First-principles data

Within G₀W₀@r²SCAN, Sc2TiO5 [Cmcm] is found to have a lowest direct bandgap relative to the fundamental bandgap (one-shot GW with spin-orbit interaction) of 0.08 eV.

chalcopyrite InLiTe2 was studied in G₀W₀@r²SCAN (with r²SCAN's spin-orbit coupling added), where its lowest direct bandgap relative to the fundamental bandgap (one-shot GW with spin-orbit interaction) equals 0.00 eV.